DFT results

Compound	Symmetry	System	Theory	Remark	Share of the equilibrium shape on {001} [%]
Zr₃GeO₈	I4̄2m	-	DFT-r2SCAN	-	15.5
KAgSn₃	I4mm	-	r2SCAN+rVV10	-	5.5
CeRuAsN	P4/nmm	-	DFT-r2SCAN	-	12
Mg2Rh5ZnB2	P4/mbm	-	DFT-r2SCAN	-	2.4
EuOs2P2	I4/mmm	-	DFT-r2SCAN	-	18.7
LaRh₂In₂	P4/nmm	face: (0 0 1)	DFT-r2SCAN	-	3.1
Sr4As2O	I4/mmm	-	DFT-r2SCAN	-	28.2
K2NiF4-type Sr₂RuO₄	-	face: (0 0 1)	DFT-PBEsol	-	39.8
Rh₃SnB	P4/mbm	-	DFT-r2SCAN	-	15.3
chalcopyrite-type ZnGeP₂	-	-	r2SCAN+rVV10	-	1.5
PbSn₃	P4̄m2	-	r2SCAN+rVV10	with most of the surface rearranged	5.9
LaIr2Ga2	P4/nmm	face: (0 0 1)	DFT-PBEsol	-	3
GdCuSb₂	P4/nmm	-	r2SCAN+rVV10	-	6.2
Sr3Ni2Ga3	C2/m	face: (0 0 1)	DFT-r2SCAN	-	19
CuHg₂BSe₄	I4̄2m	face: (0 0 1)	DFT-r2SCAN	-	0.0
AgCd₂AlTe₄	I4̄2m	-	r2SCAN+rVV10	-	6.7
ordered ZnSn₀.₅Si₀.₅P₂	I4̄	-	r2SCAN+rVV10	-	2.2
chalcopyrite LiAlTe₂	-	-	r2SCAN+rVV10	-	0.0
Sr₃Fe₂O₄Cl₂	I4/mmm	-	DFT-r2SCAN	-	71.1